We ran RPBE//r2SCAN+rVV10 on the etch step *RuO2 + *O → RuO3(g) (the Ru is an adatom, and takes O from the terrace) on Ru(0001) with 8.9 O per nm² on its terrace (1.01 nm² cell) (remark: not checked against measurements) and found that its barrier height is 0.49 eV, its reverse activation barrier relative to the adsorbed products is 0.12 eV and its effective barrier including desorption, defined as the largest rise from any state to a later state is 2.34 eV.
We ran r2SCAN+rVV10 on the reaction Mo(cht)(CO)3 → Mo(cht)(CO)2* + CO (Mo(cht)(CO)3 = tricarbonyl(cycloheptatriene)molybdenum) at a full inhibitor layer of butylphosphonic acid (bound by BuPO3H2 + OH* → PC4H10O3* + H2O; 5.4 per nm²) on amorphous Al2O3 with 7.2 OH per nm² (1.11 nm² cell) (remark: not checked against measurements; from a constrained structure, not a true saddle; one patch of a glass that a learned potential made; the reference layer relaxed to a lower form; the slab has a lower form) and found that its ETS relative to the separated reactants is 12.71 eV, its activation energy from the adsorbed state is 13.48 eV and its change in transition-state energy on inhibition, inhibited minus uninhibited, most favourable site on each surface is 12.51 eV.
When the reaction CH3CH(CH3)CH3* → CH3CH(CH2)CH3* + H* on Al-terminated θ-CuAl2(001) is calculated with harmonic transition-state theory on r2SCAN+rVV10//rev-vdW-DF2 (remark: the same calculation in rev-vdW-DF2 missed its lab check on barriers), the lg(k_fwd/s⁻¹) at 200 °C is -1.6, the lg(k_fwd/s⁻¹) at 300 °C is 0.8, the lg(k_fwd/s⁻¹) at 400 °C is 2.4, the log10 of the reverse rate coefficient in s⁻¹ per surface site at 300 °C, for unit coverages of the reacting species is 4.1 and the log10 of the reactive sticking coefficient at 300 °C is -11.6.
When gaseous FeCpH(CO)2 (name: dicarbonyl(cyclopentadienyl)hydridoiron) is calculated with binary-encounter-Bethe (BEB) theory on Hartree-Fock orbitals with an ωB97M-V threshold (remark: not checked against measurements; Hartree-Fock's electronic state may differ from DFT's), the total electron ionization (EI) cross-section maximum is 19.1 Å² and the energy of the electron-impact ionisation cross-section maximum is 86 eV.
We ran transition-state theory on r2SCAN+rVV10 on the reaction Mo(NtBu)2(NMe2)2 → MoC12H30N4* (in which the surface's N-Si bond parts; Mo(NtBu)2(NMe2)2 = bis(tert-butylimido)bis(dimethylamido)molybdenum) on amorphous Si3N4 with 4.3 NH2 and 4.3 NH per nm² (2.33 nm² cell, gas at 10 Pa) (remark: this method missed its lab check on sticking probabilities; its edge-sharing tetrahedra may be unusually reactive; one patch of a glass that a learned potential made; the slab has a lower form; with estimated vibrations) and found that its log₁₀ of the Arrhenius prefactor for the surface reaction starting from the adsorbed state, in s⁻¹, at 250 °C is 10.0 and its log k (base 10, k in s⁻¹) for the surface reaction from the adsorbed state at 250 °C is -2.9.
When the gas-phase dissociative ionization e⁻ + In(C5Me5)Me2 → InMe2⁺ + C5Me5 + 2 e⁻ is calculated with r2SCAN-D4//ωB97X-D3(BJ) (remark: not checked against measurements), the thermochemical onset at 0 K is 7.97 eV.
We ran DFT (r2SCAN) on a Zn atom (bonded to 4 O; 3.17 Å from the defect) at interstitial H (charge +1; as a hydroxyl; nearest metals In at 2.6 Å, In at 2.7 Å, In at 2.8 Å, Ga at 2.8 Å and Zn at 2.9 Å) in amorphous InGaZnO4 cooled from the melt at 270 K/ps (remark: such values missed their lab check; a learned potential made the glass; includes a lasting rearrangement of the glass; the sign means little, as η is near 1) and found that its ⁶⁷Zn quadrupolar coupling constant C_Q is -18.2 MHz and its ηQ is 0.90.
When the band of the rock of SiH2 bonded to I and O (mixed with the twist of SiH2 bonded to I and O; skeletal bend at SiH2 bonded to I and O; one mode per cell) at the reacting site before the step O-SiH2I* + H2O → O-SiH2(OH)* + HI (earlier: SiH2I2 binds at O-H and loses I as HI) on α-cristobalite SiO2(101) with 4.9 single silanols per nm² (1.6 nm² cell) is calculated with r2SCAN+rVV10, the band composition (share of the assigned motion) is 61 %.
When the 180° polarization domain wall on (10-10) in wurtzite-structure Al0.583Ga0.417N (IDB* boundary (zigzag), random-alloy model with 216 sites, one configuration only) is calculated with PBEsol on r2SCAN+rVV10 geometries (remark: not checked against measurements), the wall energy is 288 mJ/m² and the mean domain-wall motion barrier (rigid planar wall, one step) is 524 mJ/m².
We ran DFT (PBEsol) on the Mo monomer on monolayer WS2 (remark: the same calculation in r2SCAN+rVV10 missed its lab check on barriers; assumes that the spin changes freely along the path; functionals disagree on its spin) and found that its ΔE_hop, easy direction is 0.630 eV.
We ran DFT (r2SCAN) on Al solute at the Σ5(210)[001] STGB in fcc Rh (solute swapped for a Rh atom 1.1 Å from the plane of the boundary, one per 0.81 nm² of boundary area) (remark: this method missed its lab check) and found that its segregation energy relative to a substitutional site in bulk Rh (negative = favorable segregation) is -0.27 eV.
We ran DFT (r2SCAN) on a Zn atom (bonded to 4 O; 3.16 Å from the defect) at interstitial H (charge -1; as a hydroxyl; nearest metals Ga at 2.4 Å, Zn at 2.4 Å, Zn at 2.7 Å, Zn at 3.1 Å and Zn at 3.2 Å) in amorphous ternary oxide containing gallium and zinc in a mole ratio of 1 to 1 (remark: such values missed their lab check; a learned potential made the glass; metals trap two of the electrons, and in HSE06 such forms are almost never as stable as charge +1; includes a lasting rearrangement of the glass) and found that its ⁶⁷Zn quadrupolar coupling constant C_Q is 12.7 MHz and its ηQ is 0.51.
We ran detailed balance with unit sticking on r2SCAN+rVV10//rev-vdW-DF2 on CpH adsorbed on Si-terminated hexagonal MoSi2(10-11) (remark: the same calculation in rev-vdW-DF2 missed its lab check on binding energies) and found that its log10 of the rate constant for desorption in s⁻¹ at 200 °C is 2.2, its log10 of the rate constant for desorption in s⁻¹ at 300 °C is 4.9 and its log10 of the rate constant for desorption in s⁻¹ at 400 °C is 6.7.
When one Ar atom in amorphous fluorinated silicon oxide (SiOF) with 7 at.% fluorine (simulation cell Si36F8O68) is calculated with transition-state theory on rev-vdW-DF2 on r2SCAN+rVV10 geometries (remark: not checked against measurements; the glass is a bond-switching model; may hold only below about 10^5 Pa; uncertain by an order of magnitude or more; a real film may be far more permeable), the log10 permeability in mol/(m s Pa) at 25 °C (dilute-gas limit, median of 5 cells) is -26.8.
When antipolar orthorhombic Hf0.5Zr0.5O2 (space group Pbca) in which scandium substitutes for 6.25% of the cations and fluorine for 3.12% of the anions (fully relaxed, single Hf15Zr15Sc2O62F2 SQS) is calculated with DFT (LDA) (remark: not checked against measurements), the energy above the polar orthorhombic phase (Pca2_1) is -14.7 meV per formula unit.
When the dissociation of adsorbed CH3N(CH3)CHO into adsorbed CH3N(CH3)CO and H on Cu(111) is calculated with r2SCAN+rVV10//rev-vdW-DF2 (remark: the same calculation in rev-vdW-DF2 missed its lab check), the activation energy from the adsorbed reactant is 0.99 eV and the energy of the activated complex relative to the reactant in the gas phase is 0.11 eV.
When a surface Hf atom (bonded to 6 O, and to Br of the adsorbate; 1.3 Å below the adsorbate-free surface's top heavy atom) beside reacted HBr (split into Br (on Hf) and H (on O)) on bare monoclinic HfO2(-111) (coverage 0.76 per nm²) is calculated with r2SCAN ΔSCF on r2SCAN+rVV10 geometries (remark: its lab check passed, but had no case like this; its calibration, in a metal, may not carry over; other products may be lower; less sure for a transition metal in a compound), the BE(Hf 4f7/2) relative to E_vac of the surface prior to adsorption (single-line experimental calibration) is 21.65 eV.
When the aqueous conversion of [CeCl(OH)(H2O)6]²⁺ (dodecahedral, singlet) to [CeCl(OH)(H2O)5]²⁺ (capped trigonal prismatic, singlet) (H₂O(l) used to balance the equation) is calculated with LC-ωPBE-D3(BJ)/SMD//B3LYP-D4 with no outer waters (remark: not checked against measurements), the standard Gibbs energy change at 25 °C is -0.1 kJ mol⁻¹.
We ran r2SCAN-D4/SMD//B3LYP-D4 on Si-O cleavage by aqueous OH⁻ etchant in a Si(OH)3-OB(OH)2 cluster model of BSG (borosilicate glass) (associative pathway, 3 additional explicit waters, etchant concentration 1 mol/L) (remark: this method missed its lab check) and found that its activation free energy at 25 °C (largest rise from the reactants or any earlier minimum) is 57.0 kJ mol⁻¹ and its log10 of the Eyring rate constant per bond (s⁻¹) at 25 °C and 1 M etchant is 2.8.
When (0001)-oriented wurtzite-type AlN between Mo-terminated MoN(0001) electrodes at zero bias (single-domain film of 8 cation layers, abrupt interfaces, NiAs-type MoN coherently strained to the film) is calculated with spin-polarized r2SCAN+rVV10 on geometries relaxed without spin (remark: the same calculation in r2SCAN+rVV10 missed its lab check; includes any change in the interface's bonding), the change in electron barrier height on polarisation reversal (pointing away from the electrode minus towards it) is -0.65 eV.
When P adlayer on the Mo(110) surface (cell cross-section 1.12 nm^2) is calculated with RPBE//rev-vdW-DF2 (remark: at best metastable in rev-vdW-DF2; a forced packing, past saturation), the mean formation energy per adsorbate at 17.8 per nm², against PH3(g) and H2(g) is -0.51 eV.
When the aqueous cleavage of the In-N bond of [In(OH)3-NH2]⁻ (a cluster model of InN in an alkali) by F⁻ (3 additional explicit water molecules, 1 M etchant, pathway in which the metal first binds the incoming group) is calculated with ωB97M-V/SMD//B3LYP-D4 (remark: this method missed its lab check; continuum solvation is poor at so high a charge; includes the metal's uptake of water; the metal may hold too few waters), the G(reactant complex) − G(separated reactants) at 25 °C is -17.1 kJ mol⁻¹, the activation free energy from the separated reactants to the first transition state (In–F bond formation) at 25 °C is -1.6 kJ mol⁻¹, the Gibbs free energy of the intermediate (bond intact, new non-water ligand on the metal) relative to the separated reactants at 25 °C is -23.3 kJ mol⁻¹, the Gibbs free energy of TS2 (In–N bond cleavage) relative to the separated reactants at 25 °C is 3.4 kJ mol⁻¹ and the Gibbs free energy of the product complex relative to the separated reactants at 25 °C is -9.9 kJ mol⁻¹.
When Ag solute in Ir (No. 225) is calculated with PBEsol on r2SCAN geometries (remark: the same calculation in r2SCAN missed its lab check on differences between solutes), the Q_vac (equilibrium, from the most stable site) is 4.35 eV.
When Pt5/Co(0001) (lowest-energy 3D or upright configuration) is calculated with RPBE, the minimum Pt–Pt distance within the cluster is 2.69 Å, the shortest bond length to surface Co is 2.47 Å, the qB(cluster) is -1.32 e, the Hirshfeld-partitioned net spin moment on the supported cluster is 2.2 Bohr magnetons and the cluster–support adhesion energy, E_adh (gas-phase cluster fixed in the adsorbed geometry as reference, positive for binding) is 9.64 eV.